Computed values

Formula, Method, Li storage capacity down to 1.5 V [mAh/g]
cubic perovskite strontium stannate, DFT-r2SCAN, 0